First-principles data

Within PBE+D3(BJ), rhombohedral Cr2 Ge1 Si1 Te6 [No. 146] is found to have a formation energy per atom of -0.18 eV/atom.